Computed values

- low-density non-crystalline InGaZnO4 (mass density 5.53 g/cm³), O atom (bonded to 1 In, 1 Ga and 1 Zn; 2.90 Å from the defect) at an O vacancy (charge +2; the missing O was bonded to 1 Ga and 2 Zn; nearest metals Zn at 2.2 Å, Ga at 2.3 Å, Zn at 2.5 Å, Zn at 3.1 Å and Ga at 3.7 Å): HSE06 on r2SCAN geometries (remark: such values missed their lab check; a learned potential made the glass) ¹⁷O quadrupole coupling constant (C_Q) 5.34 MHz